| Compound | Space group | Case | Method | Remark | Result |
|---|---|---|---|---|---|
| ScAl | No. 221 | Mg diffusion by exchange with a vacancy, on Sc's site, paired with a vacancy of Sc | optB86b-vdW on r2SCAN geometries | not checked against measurements; the whole cell distorts, so it may depend on the cell's size; an upper bound; activation energies built on it missed their lab check | migration barrier (in all three dimensions) 1.55 eV; top of the highest hop in which the guest moves (above the lowest guest-vacancy pair) 1.25 eV |
| vanadium mononitride (VN) | No. 187 | Be diffusion by exchange with a vacancy, on V's site, paired with a vacancy of V | r²SCAN | not checked against measurements; a structure wasn't relaxed in its final electronic state; activation energies built on it missed their lab check | migration barrier (within the (001) plane) 2.78 eV; upper bound on the migration barrier (in all three dimensions) 3.38 eV; top of the highest hop in which the guest moves (above the lowest guest-vacancy pair) 2.56 eV |
| molybdenum mononitride (MoN) | No. 62 | Cr$_{\mathrm{i}}$ diffusion, axes b < c < a | PBEsol on r2SCAN geometries | not checked against measurements; the perfect host can distort, which makes this less sure | migration barrier (along [010]) 4.10 eV; upper bound on the migration barrier (within the (001) plane) 4.19 eV; upper bound on the migration barrier (in all three dimensions) 4.39 eV; solution energy at the highest saddle (against bulk Cr) 8.13 eV |
| diffusion of the pair of substitutional Ge and a vacancy on Si sites along the Σ13 (510)[001] symmetric tilt grain boundary in diamond-cubic Si | - | charge 0 | PBEsol | not checked against measurements | migration barrier (along [001]) 1.76 eV; migration barrier (along [1-50]) 1.98 eV; migration barrier in the easiest direction minus the bulk's 1.41 eV; migration barrier in the easiest direction minus the bulk's, plus the segregation energy 0.08 eV |
| zirconium mononitride (ZrN) | No. 225 | Rh$_{\mathrm{i}}$ diffusion | RPBE on r2SCAN geometries | not checked against measurements | migration barrier (in all three dimensions) 0.48 eV; solution energy at the highest saddle (against bulk Rh) 7.97 eV; energy of the true interstitial above the lowest form, where it takes a host atom's site 0.30 eV; migration barrier as a true interstitial, never resting on a host atom's site 0.18 eV |
| diffusion of the O interstitial or interstitialcy in bulk WC-type TaN | - | - | PBEsol | not checked against measurements | migration barrier 3.60 eV |
| Nb$_4$N$_3$ | No. 139 | Pd$_{\mathrm{i}}$ diffusion | optB86b-vdW on r2SCAN geometries | not checked against measurements | migration barrier (within the (001) plane) 3.29 eV; upper bound on the migration barrier (in all three dimensions) 4.08 eV; solution energy at the highest saddle (against bulk Pd) 7.09 eV |
| diffusion of the pair of substitutional Ru and a vacancy on Ti sites along the (011) twin boundary in C54 TiSi2 | - | with a the shortest axis and c the longest | RPBE | not checked against measurements; a path might leave an antisite behind | migration barrier (along [100]) 4.09 eV; migration barrier in the easiest direction minus the bulk's -0.11 eV; migration barrier in the easiest direction minus the bulk's, plus the segregation energy -0.42 eV |
| diffusion of the interstitial C along the coincidence interface of NiAl(110) with N-terminated wurtzite AlN(000-1) | - | matched at 8:11 surface cells, rotated by 12.4°, AlN strained by 3.7% and -2.7% | r²SCAN | this method missed its lab check; an idealized interface; some host atoms leave their sites in the lowest form | migration barrier (along [001]) 1.83 eV; migration barrier (along [1-10]) 1.31 eV; migration barrier in the easiest direction minus the bulk's 0.88 eV; migration barrier in the easiest direction minus the bulk's, plus the segregation energy -1.06 eV |
| NbC | Fm-3m | Si migration by the interstitial mechanism | RPBE on r2SCAN geometries | not checked against measurements; the ideal crystal is unstable in this method | migration barrier (in all three dimensions) 2.85 eV; solution energy at the highest saddle (against bulk Si) 8.80 eV |
| diffusion of the interstitial N along the coincidence interface of NiAl(110) with Ta-terminated WC-type TaN(0001) | - | matched at 13:20 surface cells, rotated by 16.1°, TaN strained by 1.5% and -0.6% | r²SCAN | this method missed its lab check; an idealized interface | migration barrier (along [001]) 1.94 eV; migration barrier (along [1-10]) 1.94 eV; migration barrier in the easiest direction minus the bulk's 1.40 eV; migration barrier in the easiest direction minus the bulk's, plus the segregation energy -1.41 eV |
| Ta | P42/mnm | Ir migration by the interstitial mechanism | r²SCAN | not checked against measurements; activation energies built on it missed their lab check | migration barrier (along [001]) 0.93 eV; migration barrier (in all three dimensions) 1.21 eV |